a bilayer of SnSSe (Se-Sn-S from the bottom) on GaSe midway between AbbA BcA and AbbA CaB stacking, sites lettered from the bottom, anions in capitals, strained to a common lattice
functional: HSE06-D3(BJ) on r2SCAN+rVV10 geometries
remark: not checked against measurements; sensitive to the layer spacing, which this method didn't relax
energy relative to AbbA BcA stacking: 23.18 meV per unit cell

bilayer of ZrSSe (S-Zr-Se from the bottom) on GaSe with its upper layer shifted 5/6 of the cell's long diagonal from AbbA AbC stacking, sites lettered from the bottom, anions in capitals, strained to a common lattice, AbbA BcA is at 1/3
functional: r2SCAN+rVV10
remark: not checked against measurements
energy relative to AbbA BcA stacking: 46.57 meV per unit cell
interlayer spacing between the facing atomic planes: 3.503 Å
electrostatic potential step (vacuum above minus below): -160.9 mV

a parallel bilayer of MgBr2 on GaSe in AbbA CaB stacking, sites lettered from the bottom, anions in capitals, strained to a common lattice
functional: HSE06-D3(BJ) on r2SCAN+rVV10 geometries
remark: not checked against measurements; sensitive to the layer spacing, which this method didn't relax
energy relative to AbbA BcA stacking: 0.06 meV per unit cell